| Crystal | Space group | Method | Volume per atom [A^3/atom] |
|---|---|---|---|
| TaNF2 | Pnma | r2SCAN+rVV10 | 12.8 |
| TiMnYO₄F | Pnma | hybrid DFT (HSE06) | 13.5 |